{"compound": "Ru3PtAl4", "space_group": "R-3m", "system": "+0.75% biaxial strain in the (0001) plane", "method": "PET-OMat-S (machine-learned potential)", "mean atomic volume [Å³ per atom]": 13.8}